Computed values

(11-20) B1 Fe6 Sn2 surface (P-62m) by DFT (r2SCAN) => surface formation energy 1.20 J m⁻²
(100) B2 C4 Cs1 N1 surface (Amm2) by r2SCAN+rVV10 => surface formation energy 0.43 J m⁻²
PbY8Ta3O21 (C2), (001) surface by DFT (r2SCAN) (remark: perhaps lowered by a distortion) => surface formation energy 1.19 J m⁻²
Si2OTeF4 (Cmcm), (110) surface by r2SCAN+rVV10 => surface formation energy 0.11 J m⁻²
(10-11) B1 Be1 N4 Nd1 Si1 surface (P31c) by DFT (r2SCAN) (remark: may be polar) => surface formation energy 1.91 J m⁻²
(310) N4 Sn1 Zr2 surface (Fd-3m) by r2SCAN+rVV10 => surface formation energy 1.93 J m⁻²
(10-10) Al8 Re3 Sc1 surface (P6/mmm) by DFT (r2SCAN) => surface formation energy 1.42 J m⁻²
Mg8InBi6 (R-3), (11-26) surface by r2SCAN+rVV10 => surface formation energy 0.50 J m⁻²
(100) Ba5 Bi1 Ge1 Na1 O2 surface (Pnnm) by DFT (r2SCAN) (remark: perhaps lowered by a distortion) => surface formation energy 0.64 J m⁻²
(0001) Mg2 Zn1 surface (P-3) by DFT (r2SCAN) => surface formation energy 0.56 J m⁻²
(0001) Co3 Ge2 S2 surface (R-3m) by DFT (r2SCAN) => surface formation energy 0.48 J m⁻²
(100) Ga2 Hf1 Li1 Rh4 surface (P4/mmm) by DFT (r2SCAN) => surface formation energy 1.90 J m⁻²